Calculated properties

Mg₂YAs₂ [P3̄m1], (112̄0) surface plane, 10.7 Å film | r²SCAN+D3(BJ)+SOC | density of states within about 0.2 eV of the Fermi energy 0.449 states/eV per atom
Ag₃Ga₂, (0001) thin film, about 11 Å thick | HSE06 | density of states within about 0.2 eV of the Fermi energy 0.223 states/eV per atom
Nb₂Ru₃In [P4/mmm], (110) surface plane, 4.5 Å film | r2SCAN | density of states within about 0.2 eV of the Fermi energy 0.807 states/eV per atom
Pt₂NiCuAl₆ [Cm], (010) surface plane, 8.3 Å film | HSE06 (remark: doubtful) | density of states within about 0.2 eV of the Fermi energy 0.294 states/eV per atom
TiRhGe [P6₃/mmc], (101̄0) surface plane, 11.2 Å film | r2SCAN | density of states within about 0.2 eV of the Fermi energy 0.704 states/eV per atom
Y₃AsS₂ [P3̄m1], (112̄0) surface plane, 5.9 Å film | r2SCAN | density of states within about 0.2 eV of the Fermi energy 0.334 states/eV per atom
Ta₄AuC₂As [P6̄m2], (112̄0) surface plane, 8.1 Å film | r2SCAN | density of states within about 0.2 eV of the Fermi energy 0.534 states/eV per atom
Pd₃Au₃Ag [P6₃/m], (101̄0) surface plane, 12.9 Å film | r2SCAN | density of states within about 0.2 eV of the Fermi energy 0.543 states/eV per atom